formula, symmetry, case, theory, median mean free path Λ of thermal energy carriers [nm], median speed of heat-carrying phonons [km/s], median τ_ph (heat carriers) [ps]
Ba₂Se₃Y, C2/m, at 300 K, r2SCAN+rVV10, 48, 2.0, 18